Computed values

Crystal  Theory  Remark  Thermodynamic threshold (T = 0 K) [eV]
process RhH(CO)₄(g) + e⁻ → Rh(CO)₄(g) + H⁺(g) + 2e⁻  ωB97M-V//ωB97X-D3(BJ)  not checked against measurements  16.36
the gas-phase ion-pair formation e⁻ + BOCl → BCl⁺ + O⁻ + e⁻  r2SCAN-D4//ωB97X-D3(BJ)  not checked against measurements  16.45
the gas-phase dissociative electron attachment e⁻ + Pb(OH)3 → Pb(OH)2⁻ + OH  r2SCAN-D4//ωB97X-D3(BJ)  not checked against measurements  0.30
gas-phase ion-pair formation e⁻ + ZnEt(NCO) → ZnEt⁺ + NCO⁻ + e⁻  B2GP-PLYP-D3(BJ)//ωB97X-D3(BJ)  not checked against measurements  8.00